Simulation summary

crystal	symmetry	case	functional	remark	substitution energy E_sub [eV]
ScRhAu₂	P4/mmm, tetragonal	Zr on the Sc site, 1 in 8	DFT (PBEsol)	-	0.71
Cd₃Hg₂Se₅	Cm, monoclinic	Sb on the Se site (site 3 of 5), 1 in 15	DFT (r2SCAN)	-	2.17
SrLa2Sn2	P4/mbm	In substituting for Sn, 1 in 12	DFT (r2SCAN)	-	0.80
Co₃Ni₅	Cmmm, orthorhombic	Au on the Ni site (site 3 of 3), 1 in 20	DFT (PBEsol)	-	0.81
Zr₄SnS₈	R3̄m, rhombohedral	Bi on the Zr site (site 1 of 2), 1 in 8	SG4	doubtful: it includes the strain energy of another functional's geometry	3.80
Hf₃Zr₂S₈Te₂	P3̄m1, trigonal	Cl on the S site (site 1 of 4), 1 in 32	rVV10	-	-0.09
GaAl3N2As2	Pm	Sn substituting for Al (site 1 of 3), 1 in 12	rMS-RPBEl	doubtful: it includes the strain energy of another functional's geometry	1.98
In₂GaP₂As	P3̄m1, trigonal	Se on the As site, 1 in 4	hybrid DFT (HSE06)	-	-1.23
Nb₃S₅	P1, triclinic	Zr on the Nb site (site 3 of 6), 1 in 12	GAM	doubtful: it includes the strain energy of another functional's geometry	-0.65
PdAu₂Cu₄Sn₅	P3m1, trigonal	Li on the Cu site (site 1 of 4), 1 in 12	DFT (PBEsol)	doubtful	-0.36
Mg2RhGa	P63/mmc	Pb substituting for Ga, 1 in 8	DFT (PBEsol)	doubtful	1.01
Zr2IrCo	P4/mmm	Sc substituting for Zr, 1 in 16	PET-OMat-S (machine-learned potential)	not the ground state	-0.34
Os2B3	P63/mmc	Ag substituting for Os, 1 in 16	r²SCAN+SOC	doubtful: it includes the strain energy of another functional's geometry	4.01
GaSBr	Pmn2₁, orthorhombic	Al on the Ga site, 1 in 8	MS0	doubtful: it includes the strain energy of another functional's geometry	-1.37
LuPdSn	P31m, trigonal	Y on the Lu site, 1 in 9	hybrid DFT (HSE06)	-	-0.19
Fe2AgS3	Cmce	N substituting for S (4-fold site), 1 in 12	DFT (LDA)	doubtful: it includes the strain energy of another functional's geometry	0.88
Ta₂NbSiC₄	P3m1, trigonal	P on the C site (next to 1 Nb and 3 Ta), 1 in 16	hybrid DFT (HSE06)	doubtful: it includes the strain energy of another functional's geometry	0.69
Nb₅Te₄	I4/m, tetragonal	Se on the Te site, 1 in 12	DFT (r2SCAN)	-	-0.64
Pt₃NiSe₈	R3̄m, rhombohedral	Au on the Pt site, 1 in 12	DFT (LDA)	doubtful: it includes the strain energy of another functional's geometry	1.51
MgZr2In	P4/mmm	Zn substituting for Mg, 1 in 8	DFT (PBEsol)	-	-0.34
Ba₂Ag₄Bi₃Sb	C222, orthorhombic	Mn on the Bi site (5-fold site), 1 in 9	hybrid DFT (HSE06)	doubtful	1.39
scandium trifluoride	Pm3̄m, cubic	Br on the F site, 1 in 24	PET-MAD-S 1.6 (machine-learned potential)	-	3.61
In₆N₂P₃As	Cm, monoclinic	Te on the As site, 1 in 4	r²SCAN+D4	doubtful	0.06
Gd2Mo3O12	P-421m	Ta substituting for Mo (site 1 of 2), 1 in 6	DFT (PBEsol)	-	0.43